First-principles data

We ran PBE0-D3(BJ)//ωB97X-D3(BJ) on the SbBr(NH₂) + Br⁺ + 2e⁻ channel in the electron ionization of gas-phase SbBr₂(NH₂) (remark: not checked against measurements) and found that its thermochemical threshold at 0 K is 14.65 eV.
We ran transition-state theory with Eckart tunneling on CCSD(T)//ωB97X-D3(BJ) on the gas-phase ligand exchange MoF6 + SiH2Cl2 → MoClF5 + SiH2ClF (remark: not checked against measurements; its basis overbinds saddles with such heavy atoms, so the barrier is probably too low) and found that its log10 k at 100 °C (high-pressure limit, k in cm³ molecule⁻¹ s⁻¹) is -30.1, its log10 k at 200 °C (high-pressure limit, k in cm³ molecule⁻¹ s⁻¹) is -26.8, its log10 k at 300 °C (high-pressure limit, k in cm³ molecule⁻¹ s⁻¹) is -24.7 and its log10 k at 400 °C (high-pressure limit, k in cm³ molecule⁻¹ s⁻¹) is -23.2.
When missing O atom near the interface of an Al₂O₃ film on Al₀.₂₅Ga₀.₇₅N(0001) (4.8 Å into the amorphous Al2O3 from interface 1, the Ga face, (0001), of Al0.25Ga0.75N against Al2O3, total charge +1, reaction: H in the O vacancy → the vacancy + H on a nearby anion) is calculated with r²SCAN + harmonic transition-state theory (remark: one path at one site in one model; only H's modes are counted; no tunnelling; not checked against measurements), the k_H/k_D for the forward reaction at 125 °C is 2.0, the k_H/k_D for the forward reaction at 400 °C is 1.7, the hydrogen-to-deuterium isotope effect on the backward reaction rate at 125 °C is 4.2 and the hydrogen-to-deuterium isotope effect on the backward reaction rate at 400 °C is 2.5.
When vapor-phase ScO(OH) splitting into neutral ScO and OH fragments is calculated with B2GP-PLYP-D3(BJ)//ωB97X-D3(BJ) (remark: not checked against measurements), the bond dissociation energy D_0 is 4.67 eV.
We ran ωB97M-V with measured sublimation enthalpies and rev-vdW-DF2's formation energy of the solid on the reaction Ru(chd)(CO)3(g) + 6 Al(CH3)3(g) → RuAl6(s) + chd(g) + 3 CO(g) + 18 CH3(g) (chd: 1,3-cyclohexadiene) (remark: this method missed its lab check) and found that its ΔH_rxn(298 K) is 30.96 eV.
We ran r²SCAN + Kubo-Greenwood on PBEsol geometries on random vacancies on the Al sublattice of ZrAl in No. 63 (concentration 12% on the aluminum sublattice, 6.2 per 100 sites overall, frozen ions, orientationally averaged) (remark: not checked against measurements; run without spin, though such a defect may be magnetic) and found that its ρ_res is 129 μΩ·cm and its ρ_res/c (c = defect concentration) is 21 μΩ cm per % of sites.
We ran r2SCAN on a near-interface N dangling bond with two Si back bonds for Si₃N₄ on polar-oriented Al₀.₂₅Ga₀.₇₅N (3.3 Å into the amorphous Si3N4 from interface 1, the metal face, (0001), of Al0.25Ga0.75N against Si3N4, Fermi level at the VBM of Al0.25Ga0.75N, against H2 molecules) (remark: one site in one model; not checked against measurements) and found that its ΔE_f (q = 0) from the H-terminated site is 2.38 eV.
We ran transition-state theory on optB88-vdW//r²SCAN+rVV10 on MoO2Cl2 adsorbed on a full inhibitor layer of (dimethylamino)trimethylsilane (bound by SiMe3(NMe2) → SiC5H14N* + ½ H2; 2.0 per nm²) on pristine Mo(110) (supercell area 1.54 nm², p_gas = 10 Pa) (remark: not checked against measurements; with estimated vibrations) and found that its log₁₀ of the equilibrium fractional surface coverage of the undissociated molecule at 400 °C, reactions excluded is -1.9.
We ran ωB97M-V/SMD//B3LYP-D4 on the breaking of the Si-O bond in a cluster model of SiO₂, Si(OH)F₂-OSiH₃, on reaction with H₃PO₄ in the aqueous phase (3 additional explicit water molecules, 1 M etchant, associative mechanism) (remark: this method missed its lab check; the change with temperature is unreliable) and found that its maximum Gibbs energy rise from the reactants or any minimum to a later transition state at 80 °C is 59.5 kJ mol⁻¹, its decadic logarithm of the Eyring–Polanyi rate per bond in s⁻¹ at 80 °C with etchant at 1 mol dm⁻³ is 4.1, its maximum Gibbs energy rise from the reactants or any minimum to a later transition state at 160 °C is 75.6 kJ mol⁻¹ and its decadic logarithm of the Eyring–Polanyi rate per bond in s⁻¹ at 160 °C with etchant at 1 mol dm⁻³ is 3.8.
When a substitutional barium impurity at the molybdenum site (Ba_Mo) in molybdenite (MoS₂) in No. 194 is calculated with G₀W₀@r²SCAN + r²SCAN+rVV10 relaxation energies (remark: not converged with the cell's size; not checked against measurements), the (-/0) thermodynamic transition level above the valence band edge is 0.24 eV.
When Pd2In3 in P-3m1 is calculated with HSE06 (remark: not checked against measurements), the spin-summed Fermi surface area is 21.0 Å⁻², the average Fermi velocity is 11.6 ×10⁵ m/s and the N(E_F) is 0.238 states/(eV atom).
When W at the Mo(110)/TiN(111) coincidence interface with N-terminated TiN (0.98 nm² of interface per solute atom, surface cell ratio 14:13, relative rotation 0.8°, residual TiN strain 0.2% / -2.7%) is calculated with r2SCAN (remark: this method missed its lab check; an idealized interface, with no sites tried inside the TiN; the fracture surfaces are metastable), the change in ideal work of separation per segregant atom, Rice-Wang thermodynamic model, segregant on the TiN fracture surface (negative if embrittling) is -0.63 eV and the change in interfacial work of separation ΔW_sep per area, solute on the TiN side after fracture is -0.10 J m⁻².
We ran PBEsol ΔSCF on r²SCAN+rVV10 geometries on a C atom (bonded to 3 H and C; one of 2 alike) of intact adsorbed tricarbonyl(2,3-dimethylbutadiene)ruthenium on RuAl(110) (clean surface) (θ = 1.00 nm⁻²) (remark: not checked against measurements; at best metastable, as a reacted form is lower; the hole is probably overscreened in this small cell; a charge-transfer final state, so the main line may lie higher) and found that its core-level C 1s binding-energy shift (relative to C bonded to 3 H and C in gaseous Ru(dmbd)(CO)3, after adding the adsorbate-free surface's work function) is -1.30 eV.
When the (211) facet of WSi₂ in No. 139 (outer planes as cut: W/Si/Si/W at depths of 0.0/0.5/0.9/1.4 Å, axes: 3.2 × 3.2 × 7.9 Å) is calculated with rev-vdW-DF2 (remark: not checked against measurements), the work function is 4.1 eV. When WSi2 (I4/mmm) is measured, the work function is 4.62 eV.
When one impact of a neutral 5 eV Cl atom on Cl-passivated 2×1 Si(100) surface with each dimer atom capped by a single Cl (incident along the normal, aimed at a point 0.1 Å from the highest Si atom, on a line that passes 0.75 Å from Cl 1.9 Å above the top and 0.10 Å from Si at the top, slab at 0 K) is calculated with PBEsol on r²SCAN geometries (remark: not checked against measurements; one trajectory, not a mean), the lasting energy change (of the relaxed slab holding the Cl and whatever left it, at rest, over the untouched slab and the free projectile) is -1.68 eV.
When the gas-phase dissociative electron attachment e⁻ + MoH2F4 → MoH2F3⁻ + F is calculated with PBE0-D3(BJ)//ωB97X-D3(BJ) (remark: not checked against measurements), the thermochemical threshold at 0 K is 1.47 eV.
When Be on Ta's site in amorphous TaN (mean over sites) is calculated with PBEsol on r²SCAN geometries (remark: not checked against measurements; a learned potential made the glass), the substitution energy relative to bulk Be and bulk Ta is 1.06 eV.
When the dissociative attachment process e + ZrHF₃ → H + ZrF₃⁻ in the gas phase is calculated with B2GP-PLYP-D3(BJ)//ωB97X-D3(BJ) (remark: not checked against measurements), the thermochemical threshold at 0 K is 2.04 eV.
When an adsorbed Au6 cluster on the basal plane of monolayer 1T-HfS₂ (without surface reaction) is calculated with r²SCAN+rVV10 (remark: this method missed its lab check; the flat form isn't level), the energy of the heaped or upright form less the flat-lying form is -0.07 eV.
When the indium vacancy (V_In) in InGaZnO₄ in No. 10 (Ga and Zn ordered in rows, charge -1, spin 1, on the In site with 6 O at a mean 2.19 Å, about C2h symmetry, nucleus: Ga with 5 O at 1.87 to 2.17 Å, 3.7 Å from the atom with the most spin, mean of 4 alike) is calculated with r²SCAN on HSE06 geometries (remark: this charge is never the stable one), the ⁶⁹Ga nuclear quadrupole coupling eQV_zz/h is 9.56 MHz and the spin density integrated over the atom's Voronoi cell is -0.001 electrons.
When an O atom (neighbours Ga at 1.86 Å (which has 5 O), Ga at 1.89 Å (4 O), Ga at 1.89 Å (4 O)) in amorphous Ga2O3 (defect-free, quenched sample 3) is calculated with LAK ΔSCF on r²SCAN geometries (remark: not checked against measurements; a learned potential made the glass), the oxygen 1s core-level binding energy minus its mean value in the film without defects is 0.46 eV.
When an O atom (bonded to 2 Ga and 1 Zn; 3.86 Å from the defect) at an O vacancy (charge +2; the missing O was bonded to 1 Ga and 3 Zn; nearest metals Zn at 2.2 Å, Ga at 2.5 Å, Zn at 2.6 Å, Zn at 2.7 Å and Zn at 3.4 Å) in amorphous In-Ga-Zn oxide (In:Ga:Zn = 1:3:6) is calculated with HSE06 on r²SCAN geometries (remark: such values missed their lab check; a learned potential made the glass), the NQCC C_Q for ¹⁷O is 5.27 MHz.
When B-substituted wurtzite AlN (16.7% cation-site substitution) ((0001)-oriented film at 0% biaxial strain, single Al₄₀B₈N₄₈ special quasirandom structure) is calculated with r2SCAN (remark: the same calculation in r2SCAN+rVV10 missed its lab check), the ε∞ (E ⊥ c) is 4.32 and the ε∞ (E ∥ c) is 4.50.
We ran rev-vdW-DF2 on MoH₂ on a tetragonal MoSi₂(110) surface terminated by both Mo and Si atoms and found that its d_min(Mo–Si), adsorbate Mo to surface Si is 2.31 Å, its shortest Mo(adsorbate)–Mo(surface) bond length is 2.77 Å, its d_min(H–Mo), adsorbate H to surface Mo is 1.88 Å and its d(Mo–H) in the adsorbate is 1.91 Å.
We ran RPBE//r²SCAN+rVV10 on the reaction Cl(g) → Cl(surface) on otherwise bare NiSi(010) slab (Pnma, with b the smallest lattice parameter) carrying 3.5 Cl adatoms per nm² (A = 1.13 nm² per surface cell) (remark: not checked against measurements; the starting surface has a lower form) and found that its average reaction energy from zero to this coverage is -3.22 eV.
When a stack of orthorhombic Hf0.5Zr0.5O2(100) on amorphous Al2O3 (int. 1) is calculated with r2SCAN (remark: one small model of the interface; the same calculation in HSE06 missed its lab check), the valence band offset (VBM of orthorhombic Hf0.5Zr0.5O2 less that of amorphous Al2O3) is -0.42 eV and the conduction band offset (CBM of amorphous Al2O3 less that of orthorhombic Hf0.5Zr0.5O2) is 0.34 eV.
We ran transition-state theory on PBEsol with r²SCAN+rVV10's prefactor on an individual Ru atom on the (110) surface of Ag (remark: the same calculation in r2SCAN+rVV10 missed its lab check on barriers; the adatom is metastable, as it's lower once it enters or rearranges the surface) and found that its single-path hopping rate in the second most favourable direction at 25 °C is 8.6e-21 s⁻¹, its single-path hopping rate in the second most favourable direction at 100 °C is 3.2e-14 s⁻¹, its single-path hopping rate in the second most favourable direction at 250 °C is 9.7e-07 s⁻¹ and its single-path hopping rate in the second most favourable direction at 400 °C is 0.014 s⁻¹.
We ran ωB97M-V//ωB97X-D3(BJ) on gaseous RhOCl⁻ (quartet, anion of: chlorooxorhodium) (remark: the doublet is spin-contaminated, so the true gap may differ much) and found that its E_elec(S = 1/2) − E_elec(S = 3/2) is 0.34 eV.
When a free pair of neutral aluminum and arsenic atoms (pair energy minus the sum of the isolated-atom energies, lowest state found) is calculated with scalar-relativistic PBE0 (remark: not checked against measurements), the E_int at R = 0.5 Å is 861.8 eV, the E_int at R = 0.6 Å is 500.1 eV, the E_int at R = 0.7 Å is 288.1 eV, the E_int at R = 0.8 Å is 170.9 eV, the E_int at R = 0.9 Å is 106.2 eV and the E_int at R = 1 Å is 68.75 eV.
We ran LAK ΔSCF on r²SCAN geometries on an O atom (neighbours In at 2.08 Å (which has 5 O), In at 2.13 Å (5 O), In at 2.38 Å (6 O), In at 2.64 Å (6 O); 3.89 Å from the defect) at an O vacancy (charge 0; the missing O was bonded to 4 In; nearest metals In at 1.8 Å, In at 2.2 Å, In at 2.9 Å, In at 3.0 Å and In at 3.1 Å) in In₂O₃ in the amorphous phase (remark: not checked against measurements; a learned potential made the glass; it may ionize in a larger cell; includes a lasting rearrangement of the glass) and found that its oxygen 1s core-level binding energy minus its mean value in the film without defects is -0.23 eV.
When tetragonal (P42/nmc) HfO₂:Sc,F with Sc at a cation-site fraction of 12.5% and F at an anion-site fraction of 6.25% (zero pressure, one Hf₂₈Sc₄O₆₀F₄ SQS) is calculated with PBEsol (remark: not checked against measurements; the tetragonal cell is distorted, and is tetragonal only on average), the min(a_pc, b_pc, c_pc) is 5.047 Å, the second-longest pseudocubic lattice parameter is 5.078 Å and the longest pseudocubic lattice parameter is 5.172 Å.
When a substitutional tungsten impurity at the nickel site (W_Ni) in NiAl in No. 221 (chemical potentials bounded by the elemental phases or spontaneous vacancy formation, competing compounds not considered) is calculated with r2SCAN (remark: not checked against measurements), the defect formation energy of dissolved W, Ni-rich chemical potentials, bulk W reference is 2.69 eV and the defect formation energy of dissolved W, Al-rich chemical potentials, bulk W reference is 1.63 eV.